Calculated properties

VTe4 in P4/nbm by rVV10 -> density of states within about 0.2 eV of the Fermi level 0.214 states/eV per atom, spin polarisation near the Fermi level -0.48 %, largest spin moment on one atom 1.405 μB
GdCuGe in P63/mmc by HSE06 hybrid DFT (remark: doubtful: it includes the strain energy of another functional's geometry) -> energy of formation -0.7 eV/atom
In3Al2As2Sb3 in Cm, Hg-for-Al substitution (HgAl) (site 2 of 2), 1 in every 6 substituted by r2SCAN meta-GGA -> lattice constant a 7.584 Å, lattice constant b 4.381 Å, lattice constant c 18.39 Å, mean distance from the doped site to its 4 nearest neighbours 2.769 Å, change in volume per atom 0.381 %
C14 Laves phase UNi2, (10-10) slab, 12.6 Å thin film by DFT (PBEsol) -> density of states within about 0.2 eV of the Fermi level 1.834 states/eV per atom, spin polarisation near the Fermi level 38.45 %
Fe2PtNi in I4/mmm, (100) slab, 7.3 Å thin film by DFT-LDA -> net moment 1.7 μB/atom
Cs8Rb2KNaAs4 in Imm2 by PET-OMAD-S (machine-learned potential) -> energy of formation -0.3 eV/atom
Ca3VN3 in Cmcm, (001) surface, 12.5 Å film by DFT (PBEsol) -> surface energy 0.9 J/m2
Ti2MoPd in Fm-3m, (110) slab, 8.8 Å thin film by HSE06 hybrid DFT -> work function 4.4 eV